DFT results

HISS run on F on O's site in amorphous InGaZnO4 (cooled at 3 K/ps), at an O site originally bonded to Ga at 1.84 Å, In at 2.06 Å, In at 2.12 Å (remark: a learned potential made the glass; not checked against measurements; one site in one model) finished: (+/-) level's depth below the conduction band minimum = -0.46 eV
HSE06 (relaxed in HSE06) run on F dopant at the O site of amorphous Ga-Zn-O with cation ratio Ga:Zn = 1:2, at an O site originally bonded to Ga at 1.87 Å, Zn at 1.99 Å, Zn at 2.20 Å, Zn at 2.21 Å (remark: a learned potential made the glass; not checked against measurements; one site in one model) finished: O vacancy filling energy relative to ½F2 (q = 0 empty, q = +1 filled, E_F at the CBM, negative if exothermic) = -3.73 eV, O vacancy filling energy relative to ½F2 (q = +2 empty, q = +1 filled, E_F at the CBM, negative if exothermic) = -5.06 eV
CCSD(T)//ωB97X-D3(BJ) run on O atom loss from gaseous SnOBr2 to form SnBr2 (remark: not checked against measurements) finished: BDE(0 K) = 2.50 eV
r2SCAN + T-matrix and Boltzmann transport run on GaN, Cu_Ga, charge -1, 1 unpaired electron, no free-carrier scattering, 1e20 defects/cm³ (remark: this method missed its lab check on dopants that give free carriers; the defect's scattering is probably a little low; leaves out scattering by the defect's spin or reorientation) finished: mean phonon relaxation rate due to defect scattering at 1 THz = 2.5 ns⁻¹, mean phonon relaxation rate due to defect scattering at 1.5 THz = 20 ns⁻¹, mean phonon relaxation rate due to defect scattering at 2 THz = 99 ns⁻¹, mean phonon relaxation rate due to defect scattering at 3 THz = 120 ns⁻¹, mean phonon relaxation rate due to defect scattering at 4 THz = 100 ns⁻¹, mean phonon relaxation rate due to defect scattering at 6 THz = 49 ns⁻¹
LAK on r2SCAN geometries run on amorphous form of In2O3, In atom (bonded to 5 O at 2.10 to 2.18 Å), defect-free, quenched sample 1 (remark: such values missed their lab check, which had only other elements; a learned potential made the glass) finished: ¹¹⁵In quadrupolar coupling constant C_Q = 292 MHz
DFT (LDA) run on zinc blende GaN with Mg on 25% of the cation sites and Nb on 12.5% of the cation sites, stress-free, one quasi-random Ga30Mg12Nb6N48 cell (remark: not checked against measurements) finished: lattice parameter a = 4.551 Å
rev-vdW-DF2//r2SCAN+rVV10 run on bare tetragonal SrTiO3(001), SrO-ended, etch step Br2(g) → Br (on 1 O and 2 Sr) + Br (on 2 Sr) (Br2 breaking its Br-Br bond), 1.21 nm² cell (remark: not checked against measurements) finished: energy change from the separated reactants to the product = -1.65 eV
ωB97M-V/C-PCM//B3LYP-D4 run on F⁻-mediated hydrolysis of the Si–O linkage in the SiO2 model compound Si(OSiH3)(OH)2-OSiH3 under aqueous conditions, 3 further explicit waters, etchant at 1 mol/L, associative path (remark: this method missed its lab check) finished: Gibbs free energy of the reactant complex relative to the separated reactants at 25 °C = 6.9 kJ/mol, Gibbs free energy of the first transition state (Si-O bond formation) relative to the separated reactants at 25 °C = 55.6 kJ/mol, Gibbs energy change from the separated reactants to the first intermediate (adduct) at 25 °C = 52.7 kJ/mol, free energy of the hydrogen-transfer transition state TS2 with respect to the isolated reactants at 25 °C = 58.8 kJ/mol, ΔG(IM2) relative to isolated reactants (adduct, T = 25 °C) = 49.0 kJ/mol, ΔG(separated reactants → H-transfer TS3) at 25 °C = 68.5 kJ/mol